HSE06 run on Hf2WSe4Te2 (P3m1) (remark: doubtful: it includes the strain energy of another functional's geometry) finished: energy of formation = -0.88 eV per atom
r²SCAN run on CsO3 (P21), on the lattice of RbO3 finished: lowest optical phonon at the zone centre (negative if imaginary) = -95.03 cm⁻¹